| formula | space group | system | functional | remark | result |
|---|---|---|---|---|---|
| ordered W0.875Mo0.125 | Im-3m, No. 229 | Ar_{i} | r2SCAN | - | Eb of one added Ar atom -14.65 eV; volume occupied by a single inserted Ar atom 20.9 Å³; net cell magnetic moment change ΔM for one added Ar atom 0.00 μ_B |
| Gd3Si2O8Br | Ima2, No. 46 | - | r2SCAN | - | K0 105 GPa |
| BeSnP2 | I-42d, No. 122 | - | DD-RSH-CAM with spin-orbit coupling | - | calculated DD-RSH-CAM minimum direct gap minus fundamental gap 0.06 eV |
| Sc4SeS4 | I4/m | wavelength: 633, thickness: 10 | r2SCAN | - | polarization contrast in reflectance at 633 nm 0 points |
| ZnGaPS | R3m, No. 160 | Cr_{Ga} | the study of a defect (r²SCAN, against HSE06's band edges) | - | formation energy of the defect with the Fermi level at mid-gap, under growth conditions that favour it 1.34 eV |
| Ca7Ag16ZnSe16 | C2 | - | r²SCANh | - | net spin moment 0.00 μB/atom |
| LaZnSbO | P4/nmm | (102) surface | r²SCAN+rVV10 | - | γ_surf 0.71 J/m2 |
| Li2CuPS4 | I-4 | - | r2SCAN | - | stabilisation energy of the self-trapped hole relative to the delocalised hole 0.03 eV; position of the hole polaron level relative to the valence band edge 0.22 eV |
| AgHgS | C2/m, No. 12 | - | r2SCAN | - | density 7.79 g cm⁻³; energy relative to competing phases 3 meV/atom; cohesive energy of the solid 2.24 eV atom⁻¹ |
| luzonite-type In0.25Ga0.75As | - | - | HSE06 with spin-orbit coupling where it matters, averaged at 300 K, over all directions | - | ⟨mh*⟩ (HSE06) 0.42 m_0 |
| SbS | P21/c, No. 14 | - | r²SCAN+rVV10 | - | elastic shear modulus 6 GPa; elastic modulus (E) 15 GPa |
| Y2FeSbO7 | Imma | (031) surface | r2SCAN | may be polar | γ_surf 1.23 J/m2 |
| ZrTi2Ga4 | I4/mmm | - | r2SCAN | - | formation energy per atom -0.58 eV atom⁻¹ |
| Hg2C | Pn-3m, No. 224 | - | r²SCAN+rVV10 | - | net spin moment 0.00 μB/atom |
| (112) Mg8V5O16 surface | P1, No. 1 | - | r²SCAN+U | - | adsorption energy of atomic hydrogen on a surface anion -0.63 eV |
| (112) CeMoN2 surface | Pnma, No. 62 | - | r2SCAN | - | workfunction 3.21 eV |
| LiZnI3 | Cmc21, No. 36 | - | HSE06+D3 | - | calculated energy gap 4.02 eV |
| MnIr3 | I4/mmm, No. 139 | - | r²SCAN, from the Fermi surface | - | average plasma frequency 5.24 eV |
| AgCd2AlTe4 | I-42m, No. 121 | - | HSE06 | - | average volume per atom 33.0 Å³/atom |
| Sc8C3N | R-3m, No. 166 | N_{i} | r2SCAN | - | Eb of one added N atom 4.05 eV; volume occupied by a single inserted N atom -5.0 Å³; net cell magnetic moment change ΔM for one added N atom 0.00 μ_B |
| Cd2GeAs4 | Pnma | - | HSE06 with spin-orbit coupling | - | ΔEg (smallest vertical gap minus band gap, HSE06 with SOC) 0.23 eV; Eg(HSE06) − Eg(HSE06+SOC) 0.00 eV |
| Ir16Si15P | Cm, No. 8 | - | r2SCAN | - | K0 224 GPa |
| ordered K0.875Li0.125CaBiCl6 | P-3, No. 147 | spin-restricted | HSEsol | - | formation energy per atom -1.81 eV atom⁻¹ |
| HfTi2N4 | Cmcm, No. 63 | - | r²SCANh | - | density 7.67 g cm⁻³; energy relative to competing phases 17 meV/atom |